{"formula": "TaTcIrAl", "sg": "F-43m", "case": "Nb substituting for Ta, doped with 12.5% niobium", "xc": "r2SCAN meta-GGA", "density of states within about 0.4 eV of the Fermi level [states/eV per atom]": 0.049}
{"formula": "K2Na2HgAs2", "sg": "R-3m", "case": "(11-20)-oriented surface, 10.6 Å thick film", "xc": "TM", "remark": "doubtful: it includes the strain energy of another functional's geometry", "surface energy [J/m2]": 0.31}